transition-state theory on rev-vdW-DF2//r2SCAN+rVV10 predicts that the reaction O-H* + Ru(chd)(CO)3 → O-Ru(CO)3(chd·H)* (Ru(chd)(CO)3 = tricarbonyl(1,3-cyclohexadiene)ruthenium) at a full inhibitor layer of bis(dimethylamino)dimethylsilane (bound by SiMe2(NMe2)2 + H* → SiC4H12N* + C2H7N; 0.7 per nm²) on methylated amorphous SiO₂ with 2.8 × 10¹⁴ Si-CH₃/cm² and 1.4 × 10¹⁴ OH/cm² (SiOCH model) (supercell area 1.45 nm², p_gas = 10 Pa) (remark: not checked against measurements; from a constrained structure, not a true saddle; one patch of a glass that a learned potential made; the final products' energy is unknown; the slab may have a lower form; with estimated vibrations) has a base-10 logarithm of the per-site net rate in s⁻¹ at 150 °C, assuming no competing reactions of -36.2, a base-10 logarithm of the per-site net rate in s⁻¹ at 250 °C, assuming no competing reactions of -29.8 and a base-10 logarithm of the per-site net rate in s⁻¹ at 350 °C, assuming no competing reactions of -25.4.